Computed values

At the PBEsol + Kubo-Greenwood level, Mo randomly substituted for Al in aluminum (Al) (No. 225) (5.8 per 100 lattice sites, atoms at rest, averaged over directions) shows a residual resistivity ρ0 of 45.4 μΩ cm and a residual resistivity per unit defect concentration of 7.9 μΩ cm per % of sites.

At the PBEsol + Kubo-Greenwood level, random vacancies on the Al sublattice of Al3Cu2 (No. 164) (6.0 per 100 lattice sites, or 10% of the Al sites, atoms at rest, averaged over directions) (remark: over 15% unsure, as the sampled cells differ) shows a residual resistivity ρ0 of 33.8 μΩ cm and a residual resistivity per unit defect concentration of 5.6 μΩ cm per % of sites.

According to PBEsol + Kubo-Greenwood, Ag randomly substituted for Ir in iridium (Ir) (No. 225) (5.8 per 100 lattice sites, atoms at rest, averaged over directions) has a residual resistivity ρ0 of 18.8 μΩ cm and a residual resistivity per unit defect concentration of 3.3 μΩ cm per % of sites.

According to r2SCAN + Kubo-Greenwood on PBEsol geometries, V randomly substituted for Rh in rhodium (Rh) (No. 225) (12.0 per 100 lattice sites, atoms at rest, averaged over directions) has a residual resistivity ρ0 of 29.9 μΩ cm and a residual resistivity per unit defect concentration of 2.5 μΩ cm per % of sites.

According to r2SCAN + Kubo-Greenwood on PBEsol geometries, structurally amorphous Ni48Al12C40 (melt-quenched, atoms at rest) (remark: this method missed its lab check on glasses; some light atoms bonded to each other; not fully relaxed; a learned potential made the glass) has a residual resistivity of 237 μΩ cm.

At the LDA + Kubo-Greenwood on PBEsol geometries level, W randomly substituted for Al in scandium trialuminide (Al3Sc) (No. 221) (12.0 per 100 lattice sites, or 16% of the Al sites, atoms at rest, averaged over directions) shows a residual resistivity ρ0 of 162 μΩ cm and a residual resistivity per unit defect concentration of 13 μΩ cm per % of sites.

According to PBEsol + Kubo-Greenwood, Re randomly substituted for Ru in ruthenium (Ru) (No. 194) (6.2 per 100 lattice sites, atoms at rest, averaged over directions) has a residual resistivity ρ0 of 3.5 μΩ cm and a residual resistivity per unit defect concentration of 0.56 μΩ cm per % of sites.

According to r2SCAN + Kubo-Greenwood on PBEsol geometries, Ti randomly substituted for Al in titanium trialuminide (Al3Ti) (No. 139) (D022 structure, 6.2 per 100 lattice sites, or 8% of the Al sites, begun with parallel moments, atoms at rest, averaged over directions, two spin channels in parallel) (remark: spin mixing could raise it; this functional tends to overestimate metals' moments; relaxed without spin) has a residual resistivity ρ0 of 133 μΩ cm and a residual resistivity per unit defect concentration of 21 μΩ cm per % of sites.

According to LDA + Kubo-Greenwood on PBEsol geometries, structurally amorphous W54Si36C10 (melt-quenched, atoms at rest) (remark: the same calculation in r2SCAN missed its lab check on glasses; a learned potential made the glass) has a residual resistivity of 194 μΩ cm.

According to PBEsol + Kubo-Greenwood, Ru randomly substituted for W in tungsten (W) (No. 229) (3.0 per 100 lattice sites, atoms at rest, averaged over directions) has a residual resistivity ρ0 of 10.7 μΩ cm and a residual resistivity per unit defect concentration of 3.6 μΩ cm per % of sites.

At the LDA + Kubo-Greenwood on PBEsol geometries level, C atoms randomly occupying interstitial sites in cobalt monosilicide (CoSi) (No. 198) (12.0 per 100 lattice sites, begun with parallel moments, atoms at rest, averaged over directions, two spin channels in parallel) (remark: not checked against measurements; spin mixing could raise it; unreliable and perhaps mostly an artifact, as the method gives even the perfect crystal a sizable resistivity; the host has few or slow carriers, so it may be off severalfold; the interstitials may not be on their most stable site; another site could change it twofold or more; the lattice partly rebuilt itself on relaxing; a cell changed shape, which a film might not allow; not fully relaxed) shows a residual resistivity ρ0 of 312 μΩ cm and a residual resistivity per unit defect concentration of 26 μΩ cm per % of sites.

At the LDA + Kubo-Greenwood on PBEsol geometries level, disorder due to antisite defects in Al3Ru2 (No. 139) (long-range order parameter 0.50, where 1 is ordered and 0 random, begun with parallel moments, atoms at rest, averaged over directions, two spin channels in parallel) (remark: not checked against measurements; spin mixing could raise it; a cell changed shape, which a film might not allow; relaxed without spin) shows a residual resistivity ρ0 of 236 μΩ cm.

At the PBEsol + Kubo-Greenwood level, Cl randomly substituted for Zr in zirconium trialuminide (Al3Zr) (No. 139) (D023 structure, 5.8 per 100 lattice sites, or 23% of the Zr sites, atoms at rest, averaged over directions) (remark: many defects may have changed form on relaxing) shows a residual resistivity ρ0 of 180 μΩ cm and a residual resistivity per unit defect concentration of 31 μΩ cm per % of sites.